Simulation summary

1. MgO4Sb2 [P4_2/mbc], absolute temperature 600 K: r²SCAN a-axis lattice thermal conductivity of a single 100 nm grain 1.6 W/m·K, lattice thermal conductivity along the b axis within a single 100 nm grain 1.6 W/m·K, κL along c in a single 100 nm grain 2.5 W/m·K